Relaxed structures from a DFT study of the reaction O-H* + O-Sn(NMe2)3* → (O)2Sn(NMe2)2* + HNMe2 (later ligand exchange; following O-H* + Sn(NMe2)4 → O-Sn(NMe2)3* + HNMe2; the grafted Sn is bonded to two O and one OH of the surface) on hydroxylated monoclinic HfO2(001), with 7.6 bridging OH per nm²

They can include metastable forms, forms that only their symmetry keeps from distorting, and reference structures, such as a clean host or a free molecule. Many lattices were held, and may come from another functional. Learned potentials proposed many of the starting structures, and made any amorphous part.

A slab (6 C, 33 H, 32 Hf, 3 N, 72 O and 1 Sn atoms), relaxed in r2SCAN+rVV10 with the first 36 atoms held:
147
Lattice="10.179 0 0 0 10.3684 0 0 0 27.5" pbc="T T F"
H 3.292 1.962 6
H 8.381 1.962 6.001
H 3.289 7.146 6
H 8.379 7.145 6
O 3.831 1.323 6.473
O 8.92 1.323 6.473
O 3.829 6.508 6.472
O 8.919 6.507 6.472
H 0.565 0.193 6.641
H 5.654 0.192 6.641
H 0.564 5.377 6.64
H 5.653 5.374 6.643
O 4.339 3.886 6.775
O 9.429 3.885 6.775
O 4.34 9.069 6.774
O 9.429 9.069 6.774
O 1.188 0.791 7.1
O 6.277 0.791 7.099
O 1.187 5.975 7.099
O 6.276 5.973 7.1
Hf 2.993 4.966 7.691
Hf 8.083 4.966 7.691
Hf 2.994 10.15 7.691
Hf 8.083 10.15 7.691
Hf 5.069 2.405 7.925
Hf 10.159 2.406 7.924
Hf 5.069 7.59 7.924
Hf 10.158 7.59 7.924
O 1.733 3.438 8.218
O 6.823 3.437 8.218
O 1.733 8.621 8.218
O 6.823 8.621 8.218
O 3.591 1.225 9.029
O 8.681 1.225 9.029
O 3.591 6.409 9.028
O 8.681 6.409 9.028
O 4.034 3.885 9.303
O 9.122 3.887 9.302
O 4.031 9.072 9.313
O 9.124 9.073 9.312
O 0.812 1.647 9.838
O 5.902 1.641 9.829
O 0.81 6.835 9.829
O 5.904 6.828 9.824
Hf 2.467 2.771 10.197
Hf 7.553 2.768 10.19
Hf 2.456 7.964 10.202
Hf 7.552 7.955 10.195
Hf 4.694 5.403 10.646
Hf 9.784 5.402 10.644
Hf 4.694 0.218 10.655
Hf 9.8 0.211 10.664
O 1.299 4.264 10.928
O 6.379 4.254 10.934
O 6.387 9.447 10.939
O 1.307 9.452 10.957
O 3.127 1.325 11.606
O 8.22 1.327 11.6
O 3.123 6.515 11.592
O 8.217 6.51 11.584
O 3.618 3.829 11.859
O 8.702 3.841 11.851
O 3.62 9.033 11.885
O 8.708 9.021 11.876
O 5.452 0.903 12.526
O 0.357 6.081 12.517
O 5.443 6.09 12.51
O 0.353 0.887 12.555
Hf 2.053 4.944 12.797
Hf 7.13 4.946 12.797
Hf 7.137 10.128 12.804
Hf 2.079 10.145 12.861
Hf 9.359 2.406 13.245
Hf 4.261 2.379 13.275
Hf 4.266 7.584 13.263
Hf 9.385 7.575 13.261
O 0.845 3.5 13.594
O 5.934 3.498 13.629
O 0.882 8.679 13.611
O 5.956 8.676 13.599
O 7.813 6.445 14.133
O 2.708 1.298 14.192
O 7.778 1.278 14.173
O 2.694 6.465 14.152
O 3.156 3.945 14.399
O 8.243 3.937 14.403
O 8.263 9.118 14.448
O 3.206 9.152 14.497
O 5.013 6.868 15.182
O 10.086 6.942 15.246
O 4.99 1.749 15.283
O 10.024 1.79 15.254
Hf 1.659 2.737 15.505
Hf 6.749 2.75 15.497
Hf 6.715 7.937 15.491
Hf 1.686 7.958 15.521
Hf 8.851 0.215 15.737
Hf 8.831 5.399 15.749
Hf 3.728 5.382 15.751
Hf 3.809 0.217 16.01
O 0.459 4.396 16.307
O 5.573 4.403 16.296
O 0.458 9.606 16.27
O 5.584 9.402 16.376
H 1.094 10.279 16.64
O 2.23 1.234 16.695
O 7.409 1.19 16.742
H 1.09 5.017 16.733
H 6.191 5.03 16.729
O 2.384 6.453 16.69
O 7.506 6.495 16.687
O 2.898 3.813 16.922
O 7.992 3.802 16.938
O 2.84 8.975 17.035
O 8.042 9.044 17.057
H 3.444 3.185 17.4
H 8.579 3.204 17.412
H 3.316 8.274 17.494
H 8.542 8.347 17.499
H 5.132 7.276 17.696
H 5.38 2.772 17.984
Sn 6.454 10.068 18.198
N 4.617 0.793 18.283
C 4.839 2.177 18.722
H 9.173 1.809 18.783
C 5.194 7.269 18.789
H 3.878 2.662 18.947
H 5.624 6.295 19.078
H 2.73 0.626 19.205
H 7.586 2.487 19.227
H 4.156 7.283 19.184
H 3.664 9.492 19.217
C 3.734 0.202 19.316
N 5.988 8.365 19.276
H 9.674 9.866 19.262
C 8.335 1.749 19.516
N 7.775 0.424 19.624
H 5.403 2.211 19.666
H 8.438 8.828 20.018
C 8.825 9.849 19.975
H 4.111 0.43 20.322
H 8.759 2.056 20.483
C 5.931 8.419 20.722
H 9.239 10.094 20.964
H 4.89 8.445 21.095
H 6.442 9.306 21.102
H 6.406 7.531 21.171

A slab (6 C, 33 H, 32 Hf, 3 N, 72 O and 1 Sn atoms), relaxed in r2SCAN+rVV10 with the first 36 atoms held:
147
Lattice="10.179 0 0 0 10.3684 0 0 0 27.5" pbc="T T F"
H 3.292 1.962 6
H 8.381 1.962 6.001
H 3.289 7.146 6
H 8.379 7.145 6
O 3.831 1.323 6.473
O 8.92 1.323 6.473
O 3.829 6.508 6.472
O 8.919 6.507 6.472
H 0.565 0.193 6.641
H 5.654 0.192 6.641
H 0.564 5.377 6.64
H 5.653 5.374 6.643
O 4.339 3.886 6.775
O 9.429 3.885 6.775
O 4.34 9.069 6.774
O 9.429 9.069 6.774
O 1.188 0.791 7.1
O 6.277 0.791 7.099
O 1.187 5.975 7.099
O 6.276 5.973 7.1
Hf 2.993 4.966 7.691
Hf 8.083 4.966 7.691
Hf 2.994 10.15 7.691
Hf 8.083 10.15 7.691
Hf 5.069 2.405 7.925
Hf 10.159 2.406 7.924
Hf 5.069 7.59 7.924
Hf 10.158 7.59 7.924
O 1.733 3.438 8.218
O 6.823 3.437 8.218
O 1.733 8.621 8.218
O 6.823 8.621 8.218
O 3.591 1.225 9.029
O 8.681 1.225 9.029
O 3.591 6.409 9.028
O 8.681 6.409 9.028
O 4.034 3.886 9.303
O 9.123 3.887 9.302
O 4.031 9.072 9.312
O 9.124 9.073 9.313
O 0.811 1.648 9.839
O 5.901 1.642 9.829
O 0.81 6.836 9.829
O 5.904 6.829 9.825
Hf 2.466 2.772 10.197
Hf 7.553 2.768 10.19
Hf 2.456 7.965 10.202
Hf 7.553 7.955 10.195
Hf 4.694 5.403 10.646
Hf 9.784 5.403 10.645
Hf 4.694 0.218 10.654
Hf 9.799 0.212 10.664
O 1.299 4.265 10.928
O 6.381 4.256 10.933
O 6.387 9.447 10.939
O 1.307 9.453 10.956
O 3.127 1.326 11.606
O 8.22 1.328 11.599
O 3.124 6.516 11.592
O 8.217 6.511 11.586
O 3.619 3.83 11.859
O 8.703 3.842 11.852
O 3.621 9.033 11.883
O 8.708 9.021 11.878
O 5.452 0.901 12.526
O 0.357 6.081 12.518
O 5.442 6.088 12.512
O 0.353 0.887 12.555
Hf 2.055 4.946 12.797
Hf 7.13 4.947 12.799
Hf 7.137 10.127 12.804
Hf 2.08 10.145 12.86
Hf 9.362 2.409 13.243
Hf 4.261 2.379 13.273
Hf 4.267 7.586 13.264
Hf 9.382 7.572 13.262
O 0.848 3.502 13.594
O 5.94 3.492 13.623
O 0.88 8.679 13.609
O 5.959 8.675 13.601
O 7.813 6.442 14.138
O 2.707 1.3 14.191
O 7.783 1.278 14.171
O 2.695 6.466 14.153
O 3.159 3.947 14.4
O 8.246 3.937 14.406
O 8.263 9.116 14.452
O 3.207 9.152 14.492
O 5.01 6.875 15.188
O 10.085 6.943 15.249
O 4.992 1.749 15.276
O 10.026 1.796 15.254
Hf 1.662 2.741 15.506
Hf 6.753 2.745 15.491
Hf 6.707 7.942 15.503
Hf 1.684 7.961 15.517
Hf 8.86 0.215 15.728
Hf 3.73 5.386 15.754
Hf 8.829 5.401 15.754
Hf 3.812 0.221 16.008
O 0.459 4.4 16.308
O 5.577 4.402 16.271
O 0.471 9.613 16.26
O 5.577 9.397 16.38
H 1.106 10.293 16.623
O 2.227 1.234 16.694
O 7.399 1.173 16.734
H 1.09 5.021 16.732
H 6.19 5.013 16.731
O 2.389 6.461 16.691
O 7.51 6.51 16.696
O 2.9 3.813 16.926
O 7.981 3.8 16.937
O 2.845 8.979 17.031
O 8.076 9.075 17.074
H 3.438 3.188 17.419
H 3.39 8.262 17.377
H 8.521 3.221 17.484
H 8.597 8.391 17.513
H 5.424 2.751 17.878
H 5.348 6.743 18.152
Sn 6.479 10.083 18.199
N 4.627 0.799 18.27
H 9.266 1.335 18.429
C 4.933 2.183 18.668
H 4.141 7.819 18.912
H 4.01 2.704 18.961
C 5.131 7.377 19.039
H 2.76 0.809 19.241
H 7.731 6.945 19.2
H 3.534 9.596 19.219
C 3.722 0.29 19.326
N 6.139 8.368 19.323
C 8.778 1.481 19.4
H 8.442 2.537 19.457
N 7.727 0.525 19.623
H 5.585 2.219 19.551
H 5.039 6.686 19.89
C 7.333 7.734 19.863
H 8.115 8.479 20.033
H 9.565 1.362 20.16
H 4.139 0.473 20.324
H 7.109 7.261 20.832
C 7.255 0.557 20.992
H 6.464 10.185 21.139
H 6.864 1.547 21.294
H 8.072 0.315 21.691

A slab (6 C, 33 H, 32 Hf, 3 N, 72 O and 1 Sn atoms), relaxed in r2SCAN+rVV10 with the first 36 atoms held:
147
Lattice="10.179 0 0 0 10.3684 0 0 0 27.5" pbc="T T F"
H 3.292 1.962 6
H 8.381 1.962 6.001
H 3.289 7.146 6
H 8.379 7.145 6
O 3.831 1.323 6.473
O 8.92 1.323 6.473
O 3.829 6.508 6.472
O 8.919 6.507 6.472
H 0.565 0.193 6.641
H 5.654 0.192 6.641
H 0.564 5.377 6.64
H 5.653 5.374 6.643
O 4.339 3.886 6.775
O 9.429 3.885 6.775
O 4.34 9.069 6.774
O 9.429 9.069 6.774
O 1.188 0.791 7.1
O 6.277 0.791 7.099
O 1.187 5.975 7.099
O 6.276 5.973 7.1
Hf 2.993 4.966 7.691
Hf 8.083 4.966 7.691
Hf 2.994 10.15 7.691
Hf 8.083 10.15 7.691
Hf 5.069 2.405 7.925
Hf 10.159 2.406 7.924
Hf 5.069 7.59 7.924
Hf 10.158 7.59 7.924
O 1.733 3.438 8.218
O 6.823 3.437 8.218
O 1.733 8.621 8.218
O 6.823 8.621 8.218
O 3.591 1.225 9.029
O 8.681 1.225 9.029
O 3.591 6.409 9.028
O 8.681 6.409 9.028
O 4.034 3.886 9.303
O 9.123 3.887 9.302
O 4.032 9.072 9.312
O 9.125 9.073 9.311
O 5.901 1.641 9.828
O 0.81 1.651 9.84
O 0.809 6.838 9.83
O 5.904 6.828 9.825
Hf 2.467 2.772 10.197
Hf 7.553 2.768 10.189
Hf 2.456 7.966 10.202
Hf 7.553 7.955 10.194
Hf 4.694 5.402 10.646
Hf 9.785 5.402 10.644
Hf 4.694 0.218 10.654
Hf 9.8 0.212 10.663
O 1.302 4.267 10.925
O 6.379 4.253 10.935
O 6.387 9.448 10.937
O 1.311 9.459 10.951
O 3.127 1.325 11.605
O 8.22 1.329 11.598
O 3.125 6.516 11.591
O 8.217 6.511 11.586
O 3.619 3.827 11.86
O 8.703 3.843 11.851
O 3.622 9.033 11.884
O 8.708 9.021 11.872
O 5.452 0.902 12.527
O 0.357 6.077 12.515
O 5.442 6.087 12.511
O 0.35 0.884 12.558
Hf 2.057 4.946 12.795
Hf 7.129 4.945 12.799
Hf 7.138 10.128 12.8
Hf 2.08 10.147 12.859
Hf 9.364 2.413 13.243
Hf 4.259 2.377 13.277
Hf 4.271 7.586 13.263
Hf 9.382 7.571 13.256
O 0.851 3.503 13.59
O 5.934 3.495 13.632
O 0.888 8.668 13.591
O 5.963 8.671 13.594
O 7.811 6.442 14.137
O 2.704 1.3 14.189
O 7.78 1.282 14.168
O 2.699 6.466 14.153
O 3.161 3.949 14.403
O 8.242 3.938 14.406
O 8.268 9.118 14.441
O 3.209 9.152 14.495
O 5.018 6.872 15.188
O 10.085 6.943 15.239
O 4.989 1.744 15.286
O 10.025 1.808 15.254
Hf 1.666 2.745 15.508
Hf 6.748 2.748 15.495
Hf 6.717 7.938 15.496
Hf 1.685 7.956 15.503
Hf 8.863 0.222 15.715
Hf 3.729 5.39 15.756
Hf 8.831 5.401 15.753
Hf 3.815 0.207 16.016
O 0.476 9.626 16.217
O 0.458 4.405 16.307
O 5.569 4.396 16.292
O 5.598 9.407 16.359
H 1.109 10.294 16.598
O 2.24 1.248 16.698
O 7.406 1.18 16.738
H 1.091 5.028 16.727
O 2.381 6.462 16.692
O 7.528 6.521 16.701
H 6.185 5.004 16.75
O 2.894 3.828 16.929
O 7.981 3.804 16.938
O 2.806 8.983 17.023
O 8.107 9.089 17.063
H 3.425 3.204 17.429
H 8.527 3.221 17.475
H 8.592 8.378 17.499
H 3.177 8.293 17.58
H 5.274 2.707 17.894
H 4.726 7.558 17.893
Sn 6.503 10.08 18.175
N 4.605 0.711 18.273
H 9.284 1.285 18.464
C 4.804 2.109 18.678
H 5.719 6.335 18.67
C 5.224 7.307 18.837
H 3.84 2.559 18.953
H 2.711 0.462 19.168
N 6.183 8.319 19.199
C 3.739 0.115 19.317
H 3.753 9.398 19.282
C 8.777 1.462 19.421
H 8.465 2.526 19.45
N 7.697 0.537 19.632
H 5.438 2.19 19.571
H 7.708 6.908 19.607
H 4.444 7.143 19.603
C 7.217 7.789 20.061
H 9.542 1.339 20.202
H 4.078 0.416 20.317
H 7.981 8.545 20.255
C 7.174 0.612 20.979
H 6.814 7.464 21.036
H 6.352 10.27 21.111
H 6.803 1.619 21.246
H 7.951 0.355 21.717

A slab (6 C, 33 H, 32 Hf, 3 N, 72 O and 1 Sn atoms), relaxed in r2SCAN+rVV10 with the first 36 atoms held:
147
Lattice="10.179 0 0 0 10.3684 0 0 0 27.5" pbc="T T F"
H 3.292 1.962 6
H 8.381 1.962 6.001
H 3.289 7.146 6
H 8.379 7.145 6
O 3.831 1.323 6.473
O 8.92 1.324 6.473
O 3.829 6.508 6.472
O 8.919 6.507 6.472
H 0.565 0.193 6.641
H 5.654 0.192 6.641
H 0.564 5.377 6.64
H 5.653 5.374 6.643
O 4.339 3.886 6.775
O 9.429 3.885 6.775
O 4.34 9.07 6.774
O 9.429 9.07 6.774
O 1.188 0.791 7.1
O 6.277 0.791 7.099
O 1.187 5.975 7.099
O 6.276 5.973 7.1
Hf 2.993 4.966 7.691
Hf 8.083 4.966 7.691
Hf 2.994 10.15 7.691
Hf 8.083 10.15 7.691
Hf 5.069 2.406 7.925
Hf 10.158 2.406 7.924
Hf 5.069 7.59 7.924
Hf 10.158 7.59 7.924
O 1.733 3.438 8.218
O 6.823 3.437 8.218
O 1.733 8.621 8.218
O 6.823 8.621 8.218
O 3.591 1.225 9.029
O 8.681 1.225 9.029
O 3.592 6.409 9.028
O 8.681 6.409 9.028
O 4.034 3.887 9.302
O 9.123 3.885 9.303
O 4.036 9.073 9.311
O 9.121 9.072 9.312
O 0.813 1.641 9.828
O 5.9 1.648 9.839
O 0.815 6.828 9.823
O 5.9 6.836 9.83
Hf 2.464 2.768 10.19
Hf 7.557 2.771 10.196
Hf 2.464 7.955 10.195
Hf 7.546 7.965 10.202
Hf 4.695 5.402 10.643
Hf 9.784 5.403 10.645
Hf 4.71 0.211 10.664
Hf 9.784 0.218 10.654
O 1.29 4.253 10.934
O 6.39 4.266 10.926
O 1.298 9.447 10.938
O 6.397 9.454 10.956
O 3.13 1.327 11.6
O 8.216 1.325 11.606
O 3.128 6.509 11.583
O 8.214 6.515 11.592
O 3.614 3.84 11.85
O 8.708 3.829 11.858
O 3.62 9.021 11.874
O 8.71 9.033 11.883
O 0.364 0.902 12.526
O 0.354 6.089 12.508
O 5.447 6.08 12.516
O 5.442 0.886 12.555
Hf 2.041 4.946 12.796
Hf 7.143 4.944 12.796
Hf 2.048 10.127 12.803
Hf 7.17 10.146 12.86
Hf 4.271 2.406 13.244
Hf 9.351 2.379 13.275
Hf 4.297 7.574 13.259
Hf 9.355 7.584 13.262
O 0.845 3.498 13.63
O 5.937 3.498 13.592
O 0.868 8.675 13.597
O 5.975 8.677 13.608
O 2.724 6.445 14.132
O 2.689 1.278 14.173
O 7.799 1.297 14.192
O 7.784 6.465 14.152
O 3.155 3.936 14.401
O 8.247 3.945 14.398
O 3.175 9.118 14.444
O 8.297 9.151 14.496
O 4.997 6.944 15.245
O 10.104 6.868 15.181
O 10.081 1.749 15.285
O 4.935 1.791 15.254
Hf 1.661 2.75 15.497
Hf 6.75 2.736 15.505
Hf 1.627 7.936 15.489
Hf 6.777 7.957 15.519
Hf 3.763 0.215 15.734
Hf 3.744 5.399 15.747
Hf 8.819 5.381 15.75
Hf 8.9 0.216 16.009
O 0.484 4.402 16.297
O 5.551 4.398 16.304
O 5.552 9.608 16.262
O 0.496 9.403 16.375
H 6.186 10.281 16.633
O 2.321 1.189 16.741
O 7.32 1.234 16.696
H 1.104 5.028 16.73
H 6.182 5.02 16.728
O 2.42 6.496 16.686
O 7.476 6.452 16.689
O 2.904 3.802 16.936
O 7.99 3.812 16.921
O 7.929 8.974 17.034
O 2.955 9.043 17.052
H 3.488 3.205 17.414
H 8.534 3.183 17.402
H 3.454 8.343 17.492
H 8.405 8.272 17.493
H 0.047 7.277 17.696
H 0.293 2.774 17.991
Sn 1.368 10.068 18.195
N 9.709 0.794 18.285
C 9.93 2.177 18.728
H 4.092 1.806 18.786
C 0.122 7.263 18.788
H 8.969 2.661 18.952
H 0.566 6.292 19.066
H 7.818 0.62 19.197
H 2.503 2.481 19.23
H 9.267 7.263 19.194
H 8.762 9.491 19.221
C 8.824 0.202 19.315
N 0.907 8.365 19.274
H 4.595 9.864 19.261
C 3.253 1.743 19.517
N 2.694 0.417 19.621
H 0.315 2.21 19.672
H 3.356 8.819 20.003
C 3.742 9.84 19.969
H 9.194 0.436 20.323
H 3.676 2.048 20.485
C 0.861 8.415 20.72
H 4.151 10.079 20.962
H 10.002 8.428 21.1
H 1.365 9.306 21.098
H 1.349 7.53 21.163

A slab (6 C, 33 H, 32 Hf, 3 N, 72 O and 1 Sn atoms), relaxed in r2SCAN+rVV10 with the first 36 atoms held:
147
Lattice="10.179 0 0 0 10.3684 0 0 0 27.5" pbc="T T F"
H 3.292 1.962 6
H 8.381 1.962 6.001
H 3.289 7.146 6
H 8.379 7.145 6
O 3.831 1.323 6.473
O 8.92 1.324 6.473
O 3.829 6.508 6.472
O 8.919 6.507 6.472
H 0.565 0.193 6.641
H 5.654 0.192 6.641
H 0.564 5.377 6.64
H 5.653 5.374 6.643
O 4.339 3.886 6.775
O 9.429 3.885 6.775
O 4.34 9.07 6.774
O 9.429 9.07 6.774
O 1.188 0.791 7.1
O 6.277 0.791 7.099
O 1.187 5.975 7.099
O 6.276 5.973 7.1
Hf 2.993 4.966 7.691
Hf 8.083 4.966 7.691
Hf 2.994 10.15 7.691
Hf 8.083 10.15 7.691
Hf 5.069 2.406 7.925
Hf 10.158 2.406 7.924
Hf 5.069 7.59 7.924
Hf 10.158 7.59 7.924
O 1.733 3.438 8.218
O 6.823 3.437 8.218
O 1.733 8.621 8.218
O 6.823 8.621 8.218
O 3.591 1.225 9.029
O 8.681 1.225 9.029
O 3.592 6.409 9.028
O 8.681 6.409 9.028
O 4.033 3.887 9.303
O 9.124 3.886 9.303
O 4.036 9.073 9.31
O 9.122 9.072 9.312
O 0.812 1.642 9.829
O 5.899 1.651 9.841
O 0.815 6.828 9.826
O 5.898 6.838 9.832
Hf 2.463 2.768 10.189
Hf 7.557 2.772 10.196
Hf 2.464 7.955 10.194
Hf 7.546 7.966 10.202
Hf 4.695 5.402 10.644
Hf 9.784 5.402 10.646
Hf 4.71 0.212 10.662
Hf 9.783 0.218 10.654
O 1.289 4.253 10.936
O 6.391 4.267 10.925
O 1.297 9.448 10.936
O 6.401 9.46 10.951
O 3.131 1.329 11.597
O 8.215 1.325 11.607
O 3.127 6.51 11.586
O 8.215 6.516 11.591
O 3.613 3.844 11.852
O 8.709 3.827 11.86
O 3.619 9.021 11.869
O 8.712 9.033 11.883
O 0.361 0.901 12.528
O 0.352 6.087 12.511
O 5.446 6.075 12.517
O 5.439 0.884 12.559
Hf 2.039 4.946 12.8
Hf 7.146 4.946 12.795
Hf 2.048 10.128 12.799
Hf 7.169 10.146 12.858
Hf 4.275 2.413 13.242
Hf 9.347 2.377 13.277
Hf 4.29 7.57 13.255
Hf 9.361 7.587 13.262
O 0.843 3.496 13.63
O 5.941 3.503 13.591
O 0.873 8.673 13.594
O 5.977 8.665 13.588
O 2.719 6.443 14.139
O 2.691 1.284 14.163
O 7.793 1.298 14.192
O 7.789 6.466 14.151
O 3.152 3.939 14.407
O 8.25 3.949 14.401
O 3.178 9.118 14.437
O 8.298 9.152 14.492
O 4.995 6.942 15.238
O 10.109 6.873 15.189
O 10.075 1.746 15.286
O 4.935 1.811 15.252
Hf 1.655 2.748 15.493
Hf 6.753 2.747 15.509
Hf 1.627 7.942 15.498
Hf 6.774 7.956 15.5
Hf 3.775 0.223 15.708
Hf 3.743 5.4 15.755
Hf 8.818 5.391 15.753
Hf 8.896 0.209 16.011
O 5.568 9.626 16.207
O 0.477 4.396 16.293
O 5.55 4.411 16.306
O 0.501 9.41 16.359
H 6.197 10.294 16.596
O 2.307 1.176 16.718
O 7.324 1.249 16.699
H 6.184 5.039 16.718
O 2.445 6.528 16.704
O 7.472 6.463 16.69
H 1.094 4.998 16.755
O 2.889 3.799 16.936
O 7.982 3.832 16.926
O 7.894 8.982 17.02
O 3.019 9.094 17.056
H 8.519 3.21 17.424
H 3.377 3.229 17.537
H 3.501 8.369 17.473
H 8.281 8.287 17.56
H 0.15 2.723 17.928
H 9.827 7.552 17.957
Sn 1.405 10.114 18.161
N 9.683 0.717 18.281
H 4.201 1.184 18.329
C 9.842 2.118 18.695
H 0.713 6.362 18.686
H 8.857 2.543 18.939
C 0.19 7.315 18.88
H 7.781 0.421 19.143
N 1.123 8.361 19.215
C 8.814 0.098 19.309
H 8.854 9.381 19.275
C 3.939 1.025 19.384
N 2.532 0.772 19.547
H 2.726 7.002 19.487
H 0.27 2.209 19.605
H 9.623 7.122 19.671
H 4.59 0.212 19.759
H 4.238 1.94 19.921
C 2.242 7.864 19.983
H 2.997 8.644 20.117
H 9.126 0.407 20.315
C 2.168 0.676 20.945
H 1.941 7.53 20.99
H 1.135 0.334 21.057
H 2.257 1.657 21.439
H 2.799 10.339 21.514

A slab (6 C, 33 H, 32 Hf, 3 N, 72 O and 1 Sn atoms), relaxed in r2SCAN+rVV10 with the first 36 atoms held:
147
Lattice="10.179 0 0 0 10.3684 0 0 0 27.5" pbc="T T F"
H 3.292 1.962 6
H 8.381 1.962 6.001
H 3.289 7.146 6
H 8.379 7.145 6
O 3.831 1.323 6.473
O 8.92 1.324 6.473
O 3.829 6.508 6.472
O 8.919 6.507 6.472
H 0.565 0.193 6.641
H 5.654 0.192 6.641
H 0.564 5.377 6.64
H 5.653 5.374 6.643
O 4.339 3.886 6.775
O 9.429 3.885 6.775
O 4.34 9.07 6.774
O 9.429 9.07 6.774
O 1.188 0.791 7.1
O 6.277 0.791 7.099
O 1.187 5.975 7.099
O 6.276 5.973 7.1
Hf 2.993 4.966 7.691
Hf 8.083 4.966 7.691
Hf 2.994 10.15 7.691
Hf 8.083 10.15 7.691
Hf 5.069 2.406 7.925
Hf 10.158 2.406 7.924
Hf 5.069 7.59 7.924
Hf 10.158 7.59 7.924
O 1.733 3.438 8.218
O 6.823 3.437 8.218
O 1.733 8.621 8.218
O 6.823 8.621 8.218
O 3.591 1.225 9.029
O 8.681 1.225 9.029
O 3.592 6.409 9.028
O 8.681 6.409 9.028
O 4.032 3.886 9.303
O 9.124 3.886 9.302
O 4.037 9.075 9.303
O 9.121 9.072 9.311
O 0.811 1.642 9.829
O 5.898 1.654 9.842
O 0.815 6.826 9.821
O 5.896 6.84 9.836
Hf 2.462 2.768 10.193
Hf 7.559 2.771 10.196
Hf 2.465 7.956 10.188
Hf 7.548 7.964 10.205
Hf 4.697 5.396 10.643
Hf 9.784 5.405 10.647
Hf 4.71 0.212 10.66
Hf 9.779 0.219 10.656
O 1.291 4.256 10.937
O 6.395 4.267 10.92
O 1.292 9.446 10.934
O 6.405 9.467 10.943
O 3.13 1.327 11.601
O 8.209 1.326 11.611
O 3.127 6.507 11.585
O 8.216 6.514 11.592
O 3.619 9.014 11.842
O 3.612 3.836 11.859
O 8.712 3.827 11.858
O 8.713 9.034 11.885
O 0.361 0.912 12.523
O 0.361 6.101 12.506
O 5.44 6.057 12.519
O 5.428 0.872 12.57
Hf 7.145 4.942 12.792
Hf 2.044 4.953 12.797
Hf 2.054 10.139 12.785
Hf 7.164 10.142 12.853
Hf 4.292 7.571 13.235
Hf 4.27 2.404 13.266
Hf 9.346 2.379 13.281
Hf 9.371 7.59 13.275
O 0.837 3.51 13.63
O 5.944 3.488 13.588
O 5.992 8.638 13.562
O 0.868 8.706 13.613
O 2.718 6.461 14.142
O 7.786 6.465 14.147
O 2.673 1.279 14.184
O 7.793 1.289 14.203
O 8.245 3.943 14.398
O 3.151 3.958 14.413
O 3.208 9.124 14.372
O 8.285 9.149 14.491
O 10.109 6.884 15.188
O 4.979 6.956 15.244
O 4.914 1.833 15.284
O 10.077 1.752 15.299
Hf 1.649 2.785 15.498
Hf 6.734 2.75 15.515
Hf 1.678 7.974 15.49
Hf 6.756 7.955 15.498
Hf 3.745 0.173 15.724
Hf 8.823 5.395 15.734
Hf 3.726 5.42 15.765
Hf 8.871 0.203 15.979
O 5.584 9.66 16.147
O 0.478 4.415 16.311
O 5.55 4.425 16.304
O 0.389 9.364 16.379
H 6.201 10.34 16.536
H 1.113 5.097 16.647
O 7.336 1.261 16.719
H 6.184 5.056 16.712
O 2.326 6.451 16.699
O 7.489 6.471 16.689
O 2.319 1.276 16.758
O 7.99 3.84 16.934
O 2.877 9.098 16.913
O 2.918 3.827 16.964
O 7.855 8.997 17.043
H 3.546 3.183 17.309
H 8.577 3.188 17.326
H 8.356 8.269 17.423
H 9.969 7.226 17.686
H 0.225 2.708 18.022
Sn 1.484 10.134 18.004
N 9.768 0.696 18.331
H 2.002 7.587 18.498
H 4.517 10.32 18.463
C 0.072 7.097 18.732
C 9.867 2.097 18.751
H 4.181 1.666 18.868
H 8.854 2.498 18.895
H 0.332 6.046 18.901
N 1.215 7.973 19.037
H 7.901 0.372 19.244
C 4.098 0.62 19.224
H 8.933 9.316 19.207
C 8.936 0.025 19.344
H 9.401 7.35 19.369
N 2.755 0.22 19.582
H 0.197 2.212 19.716
H 4.756 0.537 20.101
H 9.284 0.25 20.363
C 1.549 7.901 20.47
H 2.268 2.054 20.582
C 2.276 0.959 20.728
H 2.441 8.497 20.652
H 1.708 6.862 20.779
H 1.263 0.648 21
H 0.719 8.314 21.05
H 2.921 0.763 21.601
